Calculations on GaNiRhZr (F-43m, cubic) with PBEsol (remark: without LO-TO splitting) yield a highest zone-center phonon of 212 cm-1.